With r2SCAN+rVV10, we obtain for Sb2XeF16 (P-1) an atomic volume of 15 A^3/atom.

With DFT (r2SCAN), we obtain for LaZn3 (Pmmn) an atomic volume of 21 A^3/atom.

Calculations on intermetallic CaRhBi2 (P4/nmm) with r2SCAN+rVV10 yield an atomic volume of 25 A^3/atom.

Calculations on Eu3Ni6Si2 (europium nickel silicide) (Im-3m) with DFT (r2SCAN) yield an atomic volume of 16 A^3/atom.

With r2SCAN+rVV10, we obtain for TiTe5 (titanium telluride) (Cm) an atomic volume of 31 A^3/atom.

Calculations on Cs2LiMnS4 (Fddd) with r2SCAN+rVV10 yield an atomic volume of 29 A^3/atom.

Calculations on intermetallic Ba8IrPtAu2 (P2/m) with DFT (r2SCAN) yield an atomic volume of 46 A^3/atom.

Calculations on intermetallic Sc3AgGa12 (P4/mmm) with DFT (r2SCAN) yield an atomic volume of 17 A^3/atom.

Calculations on LiMn3CrO8 (lithium manganese chromium oxide) (R3m) with r2SCAN+U yield an atomic volume of 10 A^3/atom.

With r2SCAN+U, we obtain for Sr2Pb2SmCu3O8 (P4/mmm) an atomic volume of 15 A^3/atom.

Calculations on intermetallic Sc3CoCu2 (Cmmm) with DFT (r2SCAN) yield an atomic volume of 17 A^3/atom.

With DFT (r2SCAN), we obtain for MoGeAs (C2/m) an atomic volume of 17 A^3/atom.

Calculations on Tl2Ni3Se4 (thallium nickel selenide) (Fmmm) with DFT (r2SCAN) yield an atomic volume of 23 A^3/atom.

Calculations on Hf4AlGe (hafnium aluminum germanide) (I422) with DFT (r2SCAN) yield an atomic volume of 20 A^3/atom.

Calculations on Li3FeIn2O6 (lithium iron indium oxide) (C2/m) with r2SCAN+U yield an atomic volume of 10 A^3/atom.

With DFT (r2SCAN), we obtain for LiVO2F2 (P2_1/c) an atomic volume of 10 A^3/atom.